Calculated properties

## Au1 Cu4 Y1 [F4̄3m]
r²SCAN results
net spin moment: 0.0 μ_B/atom

## B1 F1 Mg1 O2 [I4̄2m]
r²SCAN results
net spin moment: 0.0 μ_B/atom

## GeMo2O7 [P2/c]
r2SCAN+rVV10 results
net spin moment: 0.0 μ_B/atom

## GaTiN [R-3m]
r²SCAN results
net spin moment: 0.0 μ_B/atom

## O5 Pt2 Se1 [P2₁/m]
r2SCAN+rVV10 results
net spin moment: 0.0 μ_B/atom

## wolframite-type MnMoO4 [P2/c]
r²SCAN results
net spin moment: 0.0 μ_B/atom

## Au2RuO6 [C2/m]
r²SCAN results
net spin moment: 0.0 μ_B/atom

## Hf1 Se3 Ti1 [C2/m]
r2SCAN+rVV10 results
net spin moment: 0.0 μ_B/atom

## Co7 Si1 [Im3̄m]
r²SCAN results
net spin moment: 1.6 μ_B/atom

## V6 W1 Y1 [P2₁/m]
r²SCAN results
net spin moment: 0.0 μ_B/atom

## C1 Mg2 N4 Ti1 [Cm]
r2SCAN+rVV10 results
net spin moment: 0.0 μ_B/atom

## N3 Sc1 Zn3 [R3̄]
r²SCAN results
net spin moment: 0.0 μ_B/atom

## Cr₂GaC (chromium gallium carbide) [R3̄m]
r²SCAN results
net spin moment: 0.0 μ_B/atom

## Ga2 O9 Si3 Sr2 [R3]
r²SCAN results
net spin moment: 0.0 μ_B/atom

## Au2 Mo1 Pd2 Te5 [P3̄]
r2SCAN+rVV10 results
net spin moment: 0.0 μ_B/atom

## Al1 Fe1 Sb1 [P4mm]
r2SCAN+rVV10 results
net spin moment: 0.0 μ_B/atom

## BaCdO2 [P4/mmm]
r²SCAN results
net spin moment: 0.0 μ_B/atom

## Mg3 O4 V1 [Cmmm]
HSE06 results
net spin moment: 0.0 μ_B/atom

## Co1 Ge2 Ni2 [C2/m]
r²SCAN results
remark: the magnetic order is undecided
net spin moment: 0.4 μ_B/atom

## Fe2O3 [P-6m2]
HSE06 results
net spin moment: 0.0 μ_B/atom
lab value: Fe2O3 (γ): saturation moment per atom = 0.48 μB (0 K)

## B1 Ga2 Mo1 [P4/nmm]
r²SCAN results
net spin moment: 0.0 μ_B/atom

## F6 Mg1 Sr1 V1 [C2/c]
r2SCAN+U results
net spin moment: 0.0 μ_B/atom

## Au1 Pd1 V1 [Ama2]
r²SCAN results
net spin moment: 0.0 μ_B/atom

## S2 Se1 Ti2 [C2/c]
HSE06+D3 results
net spin moment: 0.1 μ_B/atom

## Ti5Si2C3 [R-3m]
r²SCAN results
net spin moment: 0.0 μ_B/atom

## Ag1 Au1 O2 Pt1 [C2/m]
r²SCAN results
net spin moment: 0.0 μ_B/atom

## B3 N6 Na1 Ra4 [Im3̄m]
r²SCAN results
net spin moment: 0.0 μ_B/atom

## Mo1 O5 Sb1 [Cc]
r2SCAN+rVV10 results
net spin moment: 0.0 μ_B/atom

## C1 Cu1 Nb1 O5 [Pbca]
r2SCAN+rVV10 results
net spin moment: 0.0 μ_B/atom

## ordered In₀.₅Ga₀.₅Sb₂ [P3m1]
r2SCAN+rVV10 results
net spin moment: 0.0 μ_B/atom

## Ag2 Bi4 La2 Pd1 [P4mm]
r2SCAN+rVV10 results
net spin moment: 0.0 μ_B/atom

## Cs5InTe4 [P-42m]
r2SCAN+rVV10 results
net spin moment: 0.0 μ_B/atom